formula	space group	system	theory	result
hexagonal KPbSb	#186	-	MGGAC	harmonic average of the effective mass of holes over crystal directions 0.384 m_e
rhombohedral YScIn2N4	#166	at 10 GPa	GGA-PBEsol	relative change in volume ΔV/V_0 -4.776 %
tetragonal CaZnAsN	#129	-	HSE03	calculated energy band gap 0.00 eV
ScZr4Ga	Cmmm	-	GGA-PBEsol	cell volume per atom 20.8 Å³ per atom
NaRhS2	R-3m	-	GGA-PBEsol	calculated energy band gap 0.79 eV
tetragonal Ta2W2Cu	#139	-	PET-OMat-S (machine-learned potential)	modulus of rigidity (Hill average) 71.51 GPa; modulus of elasticity (Hill average) 193.8 GPa; elastic stiffness constant C11 309.5 GPa; elastic stiffness constant C12 195.2 GPa; elastic stiffness constant C13 188.0 GPa; elastic stiffness constant C33 260.6 GPa
CdHg4Se4Te	Cm	-	Stillinger-Weber (force field)	bulk modulus 50 GPa
monoclinic Cs2ScAlTe4	#5	+3% biaxial strain in the (001) plane	LDA	strain energy 5.613 meV/atom; average in-plane normal stress (+ tensile, − compressive) 0.754 GPa